When ordered MgBeTe$_{0.5}$Se$_{1.5}$ [R3m] is calculated with DFT-PBE, the m$_e$* is 0.19 m_e.

When PbB$_2$SiO$_6$ [R$\bar{3}$] is calculated with DFT-PBE, the m$_e$* is 1.40 m_e.